{"formula": "clean Mo(110) surface", "case": "reaction MoO2Cl2 → MoO2Cl* + Cl* at a full inhibitor layer of trimethoxy(propyl)silane (bound by Si(nPr)(OMe)3 → SiC5H13O2* + CH2O* + ½ H2; 2.0 per nm²), 1.54 nm² cell", "xc": "rev-vdW-DF2//r²SCAN+rVV10", "remark": "not checked against measurements; the inhibitors move aside, over an unknown barrier", "reaction energy from the separated reactants to the adsorbed products [eV]": -2.26}
{"formula": "dissociation of adsorbed CH3C(CH)CHC(C)CH2 into adsorbed CH3C(C)CHC(C)CH2 and H on Ru(10-15)", "xc": "optB88-vdW//rev-vdW-DF2", "remark": "not checked against measurements", "ΔE_rxn (species adsorbed separately) [eV]": -0.85}
{"formula": "amorphous MoO3 slab with a surface OH density of 4.1 per nm², modeling the native oxide on molybdenum", "case": "reaction Ru(chd)(CO)3 → C9H7O3Ru* + H* (by C-H scission; Ru(chd)(CO)3 = tricarbonyl(1,3-cyclohexadiene)ruthenium), 1.46 nm² cell", "xc": "optB88-vdW//r²SCAN+rVV10", "remark": "not checked against measurements; one patch of a glass that a learned potential made", "reaction energy from the separated reactants to the adsorbed products [eV]": -0.62}
{"formula": "elementary step CH3CH(CH3)C(CH3)CH3* → CH3C(CH3)C(CH3)CH3* + H* on the Ru/Si-terminated (110) surface of RuSi in the CsCl structure type", "xc": "rev-vdW-DF2", "remark": "not checked against measurements", "ΔE_rxn (species adsorbed separately) [eV]": 0.00}
{"formula": "amorphous SiO2 with 4.1 OH per 100 Å² of surface", "case": "reaction [C2H2N3]* + Hf(NMe2)4 → NMe2* + [C2H2N3]Hf(NMe2)3 (Hf(NMe2)4 = tetrakis(dimethylamido)hafnium) at a full inhibitor layer of 1,2,4-triazole (bound by triazole + OH* → C2H2N3* + H2O; 3.4 per nm²), 1.45 nm² cell", "xc": "rev-vdW-DF2//r²SCAN+rVV10", "remark": "not checked against measurements; one patch of a glass that a learned potential made; the slab has a lower form", "reaction energy from the separated reactants to the adsorbed products [eV]": -1.57, "reaction energy from the separated reactants to the separated products [eV]": -0.75}
{"formula": "SiClN(CH3)2_ad → SiN(CH3)2_ad + Cl_ad on PtSi (011) (Si-terminated, axes b < a < c)", "xc": "r²SCAN+rVV10//rev-vdW-DF2", "remark": "not checked against measurements", "ΔE_rxn (species adsorbed separately) [eV]": -0.14}
{"formula": "dissociation of adsorbed CH3O into adsorbed CH3 and O on Ir(111)", "xc": "optB88-vdW//rev-vdW-DF2", "remark": "not checked against measurements", "ΔE_rxn (species adsorbed separately) [eV]": -0.45}
{"formula": "dissociation of adsorbed O2 into 2 adsorbed O atoms on Rh(111) at a Cl precoverage of 6.0 nm⁻²", "case": "1.01 nm² cell", "xc": "rev-vdW-DF2", "remark": "not checked against measurements", "ΔE_rxn (species adsorbed separately) [eV]": -2.01}
{"formula": "step in which adsorbed TiCl4 and adsorbed SiH3 react to give adsorbed TiCl3 and adsorbed SiH3Cl on Si-terminated C54-TiSi2(111)", "xc": "r²SCAN+rVV10//rev-vdW-DF2", "remark": "this method puts whole depositions too far uphill; a pose with a barely broken bond is lower", "ΔE_rxn (species adsorbed separately) [eV]": 0.33}
{"formula": "reaction Cu(cyclo[CH2CH2CHCHCH2CHCHCH])(hfac)* → Cu(hfac)* + cyclo[CH2CH2CHCHCH2CHCHCH]* on Cu(111)", "case": "hfac: hexafluoroacetylacetonate", "xc": "optB88-vdW//rev-vdW-DF2", "remark": "this method puts whole depositions too far uphill", "ΔE_rxn (species adsorbed separately) [eV]": 0.22}
{"formula": "elementary step Ti(NH3)I3* → Ti(NH3)I2* + I* at the N/Ti-terminated (100) surface of TiN", "xc": "RPBE//rev-vdW-DF2", "remark": "this method puts whole depositions too far uphill", "ΔE_rxn (species adsorbed separately) [eV]": 0.21}
{"formula": "clean W(110) surface", "case": "reaction [CH2O]* + Mo(cht)(CO)3 → [CH2O]Mo(cht)(CO)2* + CO (Mo(cht)(CO)3 = tricarbonyl(cycloheptatriene)molybdenum) at a full inhibitor layer of trimethoxy(propyl)silane (bound by Si(nPr)(OMe)3 → SiC5H13O2* + CH2O* + ½ H2; 2.0 per nm²), 1.48 nm² cell", "xc": "r²SCAN+rVV10", "remark": "not checked against measurements", "reaction energy from the separated reactants to the adsorbed products [eV]": 1.17}